Computed values

At the r²SCAN level, CsRbAl2S4 (space group C2) (-2% uniaxial strain along [010]) shows a static dielectric constant of 7.5.
At the PBEsol+D3(BJ)-ATM level, BeCdO2 (space group I-42d) shows a static dielectric constant of 11.8.
At the GGA-PBEsol level, Ba2ZrPbO6 (space group Fm-3m) (-1% uniaxial strain along [111]) shows a static dielectric constant of 49.1.
At the GGA-PBEsol level, NaAgBr2 (space group R-3m) shows a static dielectric constant of 9.5.